First-principles data

Mg<sub>4</sub>GeSnO<sub>8</sub> in P2/m by PBEsol -> lowest optical phonon at the zone centre (negative if imaginary) 123.8 cm⁻¹, mean electronic relative permittivity 3.549, long-wavelength refractive index (mean over directions) 1.884
ZnCdTe<sub>2</sub> in P-4m2, (001)-plane biaxial strain: +2.4% by LDA -> strain normal to the (001) plane -3.014 %